When LiGaSTe (space group Cc) is calculated with hybrid DFT (HSE06), the Debye temperature (elastic) is 248.5 K.
We ran DFT (r2SCAN) on AuNi2Ti (space group P4/mmm, #123) and found that its Debye temperature (elastic) is 336.4 K.
We ran PET-OMat-S+D3(BJ) (machine-learned potential) on AlRbS2 (space group P42/m, #84) and found that its Debye temperature (elastic) is 162.3 K.
We ran DFT (PBEsol) on Zr3GeP (space group Cmcm) and found that its Debye temperature (elastic) is 325.4 K.
When Pt3Rh3Al2 (space group Pmmm) is calculated with DFT (PBEsol), the Debye temperature (elastic) is 390.0 K.
We ran hybrid DFT (HSE06) on AlNO8Sc4Si (space group P21/c, #14) and found that its Debye temperature (elastic) is 669.0 K.
We ran DFT (PBEsol) on Cd2NiC10N4O8H14Cl4 (space group P-1) and found that its Debye temperature (elastic) is 280.9 K.
We ran SevenNet-l3i5 (machine-learned potential) on InLaNi2 (space group R-3m, #166) and found that its Debye temperature (elastic) is 232.9 K.
We ran DFT (PBEsol) on Ag2MgO2Se2Sr2 (space group I4/mmm, #139) and found that its Debye temperature (elastic) is 332.6 K.
We ran PET-MAD-S 1.6 (machine-learned potential) on InGa6As5P2 (space group Imm2) and found that its Debye temperature (elastic) is 329.0 K.
We ran vdW-DF2 on KAuH3 (space group I4/mmm) and found that its Debye temperature (elastic) is 191.5 K.
We ran DFT (PBEsol) on LaTlS2 (space group R-3m) and found that its Debye temperature (elastic) is 212.7 K.